| compound | space group | system | method | remark | result |
|---|---|---|---|---|---|
| non-crystalline Al2O3 with 7.2 surface OH groups per square nanometer | - | reaction [C5H7O2]* + Mo(NMe2)4 → NMe2* + [C5H7O2]Mo(NMe2)3* (Mo(NMe2)4 = tetrakis(dimethylamido)molybdenum) at a full inhibitor layer of acetylacetone (enol) (bound by Hacac + OH* → C5H7O2* + H2O; 3.6 per nm²), less one molecule per cell,, in-plane cell area 1.11 nm² | rev-vdW-DF2//r²SCAN+rVV10 | not checked against measurements; a higher saddle may lie on the way; an unconfirmed saddle; one patch of a glass that a learned potential made; the slab has a lower form | energy of the transition state with respect to the separated reactants 2.03 eV; activation barrier relative to the adsorbed state 2.65 eV |
| intermediate in the aqueous cleavage of the Si-N bond of Si(NHSiH3)(NH2)2-NH2 (a cluster model of silicon nitride) by HF | - | 3 further explicit waters, etchant at 1 mol/L, associative path; at this point: adduct | ωB97M-V/SMD//B3LYP-D4 | - | Si–N(leaving group) Wiberg bond index 0.42; IAO charge on the central Si atom 1.77 e; charge of the departing N atom in the intrinsic atomic orbital basis -0.78 e; bond order (Wiberg) of the new Si–F linkage 0.47 |
| Mo3B2 | P4/mbm | - | TASK | not checked against measurements | ρ₀λ product along a (constant mean free path approximation) 8.14 ×10⁻¹⁶ Ω m²; resistivity–mean free path product for transport along c, constant-λ approximation 10.5 ×10⁻¹⁶ Ω m²; product of bulk resistivity and electron mean free path, averaged over current directions, with constant mean free path 8.80 ×10⁻¹⁶ Ω m² |
| clean Cu(111) surface | - | reaction [C6H6N]* + RuCp2 → C5H5* + [C6H6N]Ru(C5H5) (RuCp2 = bis(cyclopentadienyl)ruthenium) at a full inhibitor layer of aniline (bound by aniline → C6H6N* + ½ H2; 5.4 per nm²), less one molecule per cell,, in-plane cell area 1.48 nm² | rev-vdW-DF2//r²SCAN+rVV10 | not checked against measurements | overall reaction energy, separated reactants to separated products 2.41 eV |
| O vacancy in amorphous In–Ga–Zn–O with a cation ratio In:Ga:Zn of 2:1:1 | - | average over O sites having 3 In–O bonds | r2SCAN meta-GGA | a learned potential made the glass; not checked against measurements | energy referenced to the average over O sites, charge +2 -0.14 eV |
| HF-assisted oxidation by H2O2 in water of the Si-Ge bond in a Si(GeH3)(OH)2-GeH3 cluster representing SiGe | - | 3 more explicit waters, c(etchant) = 1 mol/L, etchant preassembled, oxidation in multiple steps | r²SCAN-D4/SMD//B3LYP-D4 | this method missed its lab check; ωB97M-V's barriers for Ge and SiGe are far above those from measured etch rates | effective activation Gibbs energy at 25 °C (maximum rise above the lowest preceding minimum, reactants included) 68.0 kJ mol⁻¹; log10(k_Eyring/s⁻¹) per bond at 25 °C with 1 mol/L pre-associated etchant 0.9 |
| CaPdIn | Pnma | r2SCAN-optimized geometry with lattice parameters b < a < c | r²SCAN + spin-orbit coupling | - | ballistic conductance per unit area across the (001) plane 0.334 ×10¹⁵ S/m²; ballistic conductance per unit area across the (100) plane 0.379 ×10¹⁵ S/m²; ballistic conductance per unit area across the (010) plane 0.540 ×10¹⁵ S/m²; ballistic conductance per unit area across the (110) plane 0.531 ×10¹⁵ S/m²; ballistic conductance per unit area across the (101) plane 0.373 ×10¹⁵ S/m²; ballistic conductance per unit area across the (011) plane 0.513 ×10¹⁵ S/m² |
| gas-phase dissociative ionization e⁻ + CF2=CFCH=CH2 → CH2CHCFCF + F⁺ + 2 e⁻ | - | parent molecule: 1,1,2-trifluoro-1,3-butadiene | r²SCAN-D4//ωB97X-D3(BJ) | - | reaction threshold energy from thermochemistry at 0 K 22.89 eV |
| gadolinium-doped wurtzite GaN (8.33% of cation sites) | - | (0001) film, in-plane biaxial strain +2%, a single quasi-random Ga44Gd4N48 configuration | HSE06 on r²SCAN+rVV10 geometries | this method missed its lab check; 4f levels left out | calculated band gap (counting any defect levels) 2.9 eV |
| a-In–Ga–Zn–O with cation ratio In:Ga:Zn = 10:1:1 | - | O atom (neighbours Zn at 2.00 Å (which has 4 O), Zn at 2.08 Å (5 O), In at 2.11 Å (4 O), In at 2.15 Å (4 O); 2.41 Å from the defect) at an O vacancy holding one H (charge +1; as H on metal; the missing O was bonded to 4 In; nearest metals In at 2.2 Å, In at 2.2 Å, In at 2.5 Å, In at 3.1 Å and Zn at 3.4 Å) | r2SCAN meta-GGA | not checked against measurements; a learned potential made the glass; without the cell's charged background, about 0.2 eV higher per unit of positive charge; with the core hole its sign may differ | O 1s binding energy shift without final-state effects, relative to the O average in the defect-free film 0.61 eV; initial-state O 1s core-level binding energy shift relative to the same atom in the defect-free structure 0.43 eV |
| Pt3Ga | P4/mbm | r2SCAN-optimized geometry | LAK | - | ρ₀λ product along a (constant mean free path approximation) 13.2 ×10⁻¹⁶ Ω m²; resistivity–mean free path product for transport along c, constant-λ approximation 19.5 ×10⁻¹⁶ Ω m²; resistivity scaling figure of merit ρλ (constant-λ approximation, from orientation-averaged σ) 14.8 ×10⁻¹⁶ Ω m² |
| a-In-Ga-O (cation ratio In:Ga = 1:1) | - | O atom (bonded to 1 In and 2 Ga; to 2 In and 2 Ga without the defect; 3.99 Å from the defect) at interstitial H (charge +1; as a hydroxyl; nearest metals Ga at 2.5 Å, Ga at 2.7 Å, In at 2.7 Å, In at 2.7 Å and Ga at 2.8 Å) | HSE06 on r²SCAN geometries | such values missed their lab check; a learned potential made the glass | ¹⁷O C_Q 5.40 MHz |